Computed values

Crystal	Symmetry	Case	Theory	Remark	Result
GeSi4C4Sn	I-4	-	r2SCAN	-	volume 13.1 Å³/atom
Cd3Hg3S2Se4	P-3m1	-	PET-OMat-S (machine-learned potential)	-	volume 23.1 Å³/atom
CdAgBi	P63mc	on the lattice of SrAgBi	r2SCAN	-	density of states within about 0.2 eV of the Fermi level 0.244 states/eV per atom
SnBr2	C2/m	on the lattice of SnCl2	r2SCAN+rVV10	without LO-TO splitting	highest zone-center phonon frequency 177 cm-1
Pd5IrAg2	P2/m	-	HSE06	-	density of states within about 0.2 eV of the Fermi level 0.701 states/eV per atom
RbAlSiO4	I-4	-	SCAN+rVV10	-	volume 16.1 Å³/atom
Cs4Au2PAs	Amm2	-	HISS	-	calculated smallest direct gap 1.645 eV
Mg3Sc2Os	P4/mmm	-	WC	doubtful: it includes the strain energy of another functional's geometry	formation energy -0.23 eV/atom
La2SeO5	Aem2	-	r2SCAN+rVV10	doubtful	hole mass (harmonic mean over directions) 5.703 m_e
SrCu2S2	P-3m1	-	PBEsol	-	volume 17.8 Å³/atom
HfTiCu	I4mm	-	mBEEF	-	density of states within about 0.2 eV of the Fermi level 0.540 states/eV per atom; mean Fermi velocity 3.538 10⁵ m/s
SrCa5P3At3	Cm	at 6 GPa	r2SCAN	-	static dielectric constant 10.1
Co4Rh	I4/m	-	HSE06	-	density of states within about 0.2 eV of the Fermi level 0.452 states/eV per atom; spin polarisation near the Fermi level -50.00 %; largest spin moment on one atom 2.103 μB
SrLaO4	Cm	+0.75% biaxial strain in the (100) plane	PBEsol	without LO-TO splitting	highest zone-center phonon frequency 1021 cm-1
NbVO5	Ama2	-	r2SCAN	-	mean electronic relative permittivity 3.394; long-wavelength refractive index (mean over directions) 1.842
Ag3CuAl6	P-3m1	-	LDA	-	density of states within about 0.2 eV of the Fermi level 0.266 states/eV per atom